Within HSE06 ΔSCF on r2SCAN+rVV10 geometries, a surface Hf atom (bonded to 6 O, and to O of the adsorbate; 3.3 Å below the adsorbate-free surface's top heavy atom) beside intact adsorbed EtOH on amorphous HfO₂ with 6.7 OH groups/nm² (adsorbed at a surface density of 0.84 × 10¹⁴ per cm²) (remark: its lab check passed, but had no case like this; one small patch, and a learned potential made the glass; its calibration, in a metal, may not carry over; less sure for a transition metal in a compound) is found to have a Hf 4f7/2 BE (vs. E_vac of the adsorbate-free surface, one-point calibration to experiment) of 20.80 eV.
A Hf atom (bonded to 4 O, and to O of the surface) of intact adsorbed Hf(OMe)4 on CH₃-terminated amorphous SiO₂ (4.1 Si-CH₃ nm⁻²) (adsorbed at a surface density of 0.69 × 10¹⁴ per cm²) was studied in r2SCAN ΔSCF on r2SCAN+rVV10 geometries (remark: its lab check passed, but had no case like this; one small patch, and a learned potential made the glass; its calibration, in a metal, may not carry over; less sure for a transition metal in a compound), where its Hf 4f7/2 BE (vs. E_vac of the adsorbate-free surface, one-point calibration to experiment) equals 21.47 eV.